First-principles data

Calculations on a Zn atom (bonded to 4 O; 3.40 Å from the defect) at interstitial H (charge -1; as a hydroxyl; nearest metals Zn at 2.4 Å, In at 2.5 Å, In at 2.5 Å, In at 2.6 Å and Ga at 2.9 Å) in a-InGaZnO$_{4}$ at a low density of 5.53 g/cm³ with r²SCAN (remark: not checked against measurements; a learned potential made the glass; it may ionize in a larger cell; metals trap two of the electrons, and in HSE06 such forms are almost never as stable as charge +1; without the cell's charged background, about 0.2 eV higher per unit of positive charge; with the core hole its sign may differ) yield an initial-state Zn 1s binding-energy shift (relative to its element's mean in the defect-free film) of -0.07 eV and an initial-state Zn 1s binding-energy shift (relative to the same atom without the defect) of -0.05 eV.